DFT results

| compound | symmetry | functional | remark | E_mix (ref. AlAs and AlP, both P63mc) [meV atom⁻¹] |
|---|---|---|---|---|
| trigonal ordered AlAs0.125P0.875 | P3m1 | RPBE | doubtful: it includes the strain energy of another functional's geometry | 3.008 |